Within HSE06 hybrid DFT, a Si dangling bond (backed by three C) near the interface of Al2O3 on 4H-SiC(0001) (0.8 Å into the 4H-SiC from interface 1, the Si face, (0001), of 4H-SiC against Al2O3, total charge 0, reaction: Si• + HCl → Si-Cl + H) (remark: one path at one site in one model; a doubtful saddle; no saddle lies above both ends; not checked against measurements) is found to have an energy of the transition state relative to the neutral dangling bond alone and HCl in the gas of 1.22 eV.